Simulation summary

Q: What does DFT-r2SCAN give for In3PAs2 (I-4m2)?
A: The E_f is -0.38 eV per atom.

Task: estimate the RPA@PBEsol result for ScTaMoIr (F-43m) (remark: doubtful: it includes the strain energy of another functional's geometry).
Answer: E_f -0.47 eV per atom

Task: estimate the PET-OMat-S (machine-learned potential) result for UNiP2 (P4/nmm).
Answer: E_f -0.82 eV per atom

Task: estimate the DFT-r2SCAN result for Lu2SiSe (R-3m).
Answer: E_f -1.39 eV per atom

Task: estimate the DFT (LDA) result for Co2NiGa (P4/mmm).
Answer: E_f -0.15 eV per atom

Q: What does BEEF-vdW give for Mn2Pt3 (I4/mmm) (remark: not the ground state; doubtful: it includes the strain energy of another functional's geometry)?
A: The E_f is -0.34 eV per atom.

Q: What does DFT-r2SCAN give for PdTeSe (P-3m1) (remark: doubtful: it includes the strain energy of another functional's geometry)?
A: The E_f is -0.30 eV per atom.

Task: estimate the TPSS result for Ge3SiC (Ima2) (remark: doubtful: it includes the strain energy of another functional's geometry).
Answer: E_f 0.52 eV per atom